Calculations on CaIn$_2$ [P6$_3$/mmc] with DFT-r2SCAN yield a root-mean-square displacement of Ca along one axis at 298 K of 0.110 Å and a root-mean-square displacement of In along one axis at 298 K of 0.100 Å.